Formula, Symmetry, Case, Theory, Remark, Formation energy E_f [eV]
lead(II) squarate, I4_1/amd, "neutral carbon-site vacancy (2-fold site), relative to the pure elements, supercell of 36 atoms", MACE-MPA-0 (machine-learned potential), -, 1.21
SrRh4Ga6, P-6m2, "neutral hydrogen at an interstitial site, relative to the pure elements, supercell of 33 atoms", HSE06, doubtful: it includes the strain energy of another functional's geometry, -0.07
Y3Rh2AuZn3, P31m, "neutral rhodium-site vacancy, relative to the pure elements, supercell of 27 atoms", PET-OMAD-S (machine-learned potential), -, 1.67
Cs3NbO8, I-42m, "neutral F interstitial, 24-atom cell, from the pure elements", r2SCAN, -, -2.13
Sr2Zn6Sn3, P31m, "neutral strontium-on-tin antisite, relative to the pure elements, supercell of 33 atoms", r2SCAN, doubtful: it includes the strain energy of another functional's geometry, 1.35
TaPt12Al3, P4/mmm, "neutral platinum-on-aluminum antisite (site 2 of 2), relative to the pure elements, supercell of 32 atoms", r2SCAN, -, 3.08
Ti2TaW3N6, Pmm2, "neutral nitrogen-site vacancy (next to 2 Ti and 4 W), relative to the pure elements, supercell of 24 atoms", HSE06, doubtful: it includes the strain energy of another functional's geometry, 3.32
Ba3Ti2PbO9, P-3m1, "neutral barium interstitial, relative to the pure elements, supercell of 30 atoms", r2SCAN, -, 4.71
Pt4AuCu, P4/mmm, "neutral gold-site vacancy, relative to the pure elements, supercell of 24 atoms", PBEsol, -, 1.03
Pb5SSe3Te, I4mm, "neutral Pb vacancy (next to 1 S and 5 Se), 30-atom cell, from the pure elements", LDA, -, 2.20
NbW3S5Te3, P3m1, "neutral tungsten-on-tellurium antisite (site 1 of 3), relative to the pure elements, supercell of 36 atoms", r²SCAN+rVV10, -, 4.21
YAg9Bi2, C2/m, "neutral yttrium-on-silver antisite (site 1 of 3), relative to the pure elements, supercell of 36 atoms", HSE06, doubtful: it includes the strain energy of another functional's geometry, -0.96